Calculated properties

## reaction HI* → H* + I* on Ru(0001) precovered with 1.3 dmbd per nm², 1.59 nm² cell, dmbd: 2,3-dimethylbutadiene
rev-vdW-DF2 results
remark: this method missed its lab check on clean surfaces' barriers
reaction barrier measured from the adsorbed reactant: 0.16 eV
reverse barrier referenced to the products adsorbed separately: 2.49 eV